Simulation summary

Calculations on Ti$_{3}$N$_{2}$ in R-3c with r²SCAN yield an elastic modulus c$_{11}$ of 427 GPa, an elastic modulus c$_{12}$ of 157 GPa, an elastic modulus c$_{13}$ of 137 GPa, an elastic modulus c$_{33}$ of 451 GPa, an elastic modulus c$_{44}$ of 146 GPa and an elastic modulus c$_{14}$ of -2.6 GPa.
Calculations on Cr$_{2}$RuPt$_{9}$ in P4/mmm with r²SCAN (remark: metallic, and in good metals electrons carry most of the heat) yield a ratio of bulk modulus to shear modulus of 2.64, a longitudinal speed of sound of 4.41 km/s, a transverse acoustic velocity of 2.21 km/s, an average sound velocity of 2.48 km/s, a Debye temperature of 300 K and a glass limit of κ$_{lat}$ of 0.81 W m-1 K-1.
Calculations on La$_{4}$GeSbSe$_{2}$ in P2/m with r2SCAN+rVV10 yield a ħω_p of 3.19 eV, a root-mean-square Fermi velocity of 6.52 ×10⁵ m/s, an interconnect figure of merit ρλ of 31.7 ×10⁻¹⁶ Ω m², a smallest intraband plasma frequency of 3.11 eV, a plasma frequency along the direction where it is highest of 3.26 eV and a ρλ product along the best axis of 30.6 ×10⁻¹⁶ Ω m².
With r2SCAN+rVV10, we obtain for Cd2SnSiAs4 in I-4 an unsigned quadrupole coupling constant (QCC) of As of 104 MHz and a highest pure quadrupole resonance frequency of arsenic of 57.4 MHz.
With HSE06, we obtain for TlFeCr$_{2}$O$_{8}$ in C2/m a size of the largest magnetic moment inside any iron atomic sphere of 4.03 μ_B.
Calculations on Ba$_{4}$Pt$_{2}$In$_{3}$ in C2/m with r²SCAN yield a ΔE$_{f}$ of -0.7 eV per atom.
With r²SCAN, we obtain for CaAg$_{4}$ZnGa$_{2}$ in R-3m a number of 4p electrons per gallium atom in filled states of 2.9 and a centre of gravity of the occupied Ga 4p states with respect to the Fermi energy of -2.68 eV.
Calculations on KPrTe$_{2}$ in R-3m with r2SCAN+rVV10 yield an elastic modulus c$_{11}$ of 59.6 GPa, an elastic modulus c$_{12}$ of 15.9 GPa, an elastic modulus c$_{13}$ of 18.9 GPa, an elastic modulus c$_{33}$ of 42.9 GPa, an elastic modulus c$_{44}$ of 21.6 GPa and an elastic modulus c$_{14}$ of 9.2 GPa.